First-principles data

We ran r²SCAN+rVV10 on Y$_8$PTe$_3$Se$_3$ in R$\bar{3}$m and found that its colour CIELAB (L*) is 70, its colour CIELAB (a*) is 1, its colour CIELAB (b*) is 19 and its colour CIELAB (C*) is 19.

We ran HSE on Rb5KCl6 in C2/m and found that its calculated least direct gap is 6.38 eV and its calculated band gap with spin-orbit coupling is 6.34 eV.

When Rb$_6$NiSi$_2$O$_8$ in P$\bar{1}$ is calculated with r²SCAN+U shifted to the HSE06 gap, the refractive index at 589 nm (at 37° from b) is 1.61, the refractive index at 589 nm (at 34° from a) is 1.61 and the refractive index at 589 nm (at 46° from c) is 1.67.

When AgRuSbO$_6$ in C2/c is calculated with r²SCAN, the states at the Fermi level is 0.025 per eV per atom.

When ordered AlSb$_{0.5}$P$_{0.5}$ in I$\bar{4}$2d is calculated with r²SCAN+rVV10, the mean electron mass is 0.36 m_e.

We ran r²SCAN on Tl$_3$AcOs$_2$O$_9$ in P$\bar{3}$m1 and found that its electrons per atom (filled shells, Tl 6s) is 1.7, its band centre from the Fermi level (filled shells, Tl 6s) is -4.10 eV, its electrons per atom (filled shells, Tl 6p) is 0.5, its band centre from the Fermi level (filled shells, Tl 6p) is -3.93 eV, its electrons per atom (filled shells, Ac 6d) is 1.3 and its band centre from the Fermi level (filled shells, Ac 6d) is -4.78 eV.

We ran r²SCAN on Nb$_2$CoAs in P2$_1$/m and found that its nearest neighbours (Co–As) is 2.36 Å and its nearest neighbours (Nb–Co) is 2.53 Å.

When Li$_2$TcI$_6$ in R$\bar{3}$ is calculated with r²SCAN+rVV10, the mean Bader charge (Li) is 0.90 e, the mean Bader charge (Tc) is 1.03 e and the mean Bader charge (I) is -0.47 e.

When YCuSn in P63mc is calculated with r²SCAN, the interband ε2 (0.5 eV) is 1.3, the interband ε2 (0.75 eV) is 3.4, the interband ε2 (1 eV) is 19, the interband ε2 (1.25 eV) is 15, the interband ε2 (1.5 eV) is 16 and the interband ε2 (2 eV) is 37.

When YInMo$_2$O$_8$ in P$\bar{3}$m1 is calculated with r²SCAN+U shifted to the HSE06 gap, the refractive index at 589 nm (across c) is 1.99 and the refractive index at 589 nm (along c) is 2.01.

When La6Sb3P2Se in C2/m is calculated with r²SCAN+rVV10, the electrons per atom (filled shells, La 5d) is 2.0, the electrons per atom (filled shells, La 4f) is 0.2, the band centre from the Fermi level (filled shells, La 4f) is -1.84 eV, the electrons per atom (filled shells, Sb 5s) is 1.5, the band centre from the Fermi level (filled shells, Sb 5s) is -8.82 eV and the electrons per atom (filled shells, Sb 5p) is 3.7.

When K2Na2NbW3O12 in Pmm2 is calculated with r²SCAN+U, the states at the Fermi level per eV per atom of its element (Nb 4d) is 0.16, the states at the Fermi level per eV per atom of its element (W 5d) is 0.27 and the states at the Fermi level per eV per atom of its element (O 2p) is 0.031.

We ran r²SCAN on Y$_3$PdAl$_3$Ge$_2$ in P$\bar{6}$2m and found that its quadrupole coupling size (Ge) is 49.2 MHz and its highest NQR line (Ge) is 8.20 MHz.

When MgNb$_3$Ru$_4$ in I4/mmm is calculated with r²SCAN, the field gradient Vzz (Mg) is 0.01 ×10²¹ V/m², the field gradient Vzz (Ru) is 0.63 ×10²¹ V/m², the field gradient's asymmetry (Ru) is 0.42, the quadrupole coupling size (Ru) is 6.97 MHz and the highest NQR line (Ru) is 2.02 MHz.

When Ti$_5$MoFe$_4$ in P4/mmm is calculated with r²SCAN, the field gradient Vzz (Mo) is 2.36 ×10²¹ V/m², the field gradient's asymmetry (Mo) is 0.00, the quadrupole coupling size (Mo) is 1.25 MHz and the highest NQR line (Mo) is 0.376 MHz.

When Mg$_3$Au$_4$Ga$_7$ in C2/m is calculated with r²SCAN, the plasma frequency is 5.56 eV, the rms Fermi velocity is 8.55 ×10⁵ m/s, the resistivity times mean free path is 14.6 ×10⁻¹⁶ Ω m², the lowest plasma frequency is 4.33 eV, the highest plasma frequency is 6.40 eV and the resistivity times mean free path along best axis is 11.8 ×10⁻¹⁶ Ω m².

When SrPtSn2 in Cmcm is calculated with r²SCAN, the elastic constant (C11) is 94.3 GPa, the elastic constant (C12) is 49.9 GPa, the elastic constant (C13) is 32.9 GPa, the elastic constant (C22) is 123 GPa, the elastic constant (C23) is 68.9 GPa and the elastic constant (C33) is 116 GPa.

When VMoPt$_4$ in P4/mmm is calculated with r²SCAN, the mean Bader basin volume (V) is 9.4 Å³, the mean Bader basin volume (Mo) is 12.4 Å³ and the mean Bader basin volume (Pt) is 16.9 Å³.

We ran HSE on Ca$_3$TcO$_6$ in R$\bar{3}$ and found that its calculated band gap is 1.44 eV.

When Sr$_3$Ir$_4$In$_4$ in I$\bar{4}$3m is calculated with r²SCAN, the nearest neighbours (Ir–In) is 2.59 Å and the nearest neighbours (Sr–In) is 3.36 Å.

When Pa$_2$IBr$_8$ in C2/m is calculated with r²SCAN+rVV10, the net moment is 0.09 μB/atom.

When Ba2Fe3HP6O22 in P-1 is calculated with r²SCAN+U, the mean Bader charge (Ba) is 1.71 e, the mean Bader charge (Fe) is 2.07 e, the mean Bader charge (H) is 0.66 e, the mean Bader charge (P) is 3.89 e and the mean Bader charge (O) is -1.53 e.

When KScGe2Cl8 in P-1 is calculated with r²SCAN + spin-orbit coupling, the valence spin splitting is 0.00 meV, the valence spin splitting coefficient α is 0.00 eV Å, the conduction spin splitting is 0.00 meV and the conduction spin splitting coefficient α is 0.00 eV Å.

When HfTiNi in Cmcm is calculated with r²SCAN, the wavelength (dip in reflectance) is 420 nm and the reflectance (dip in reflectance) is 47 %.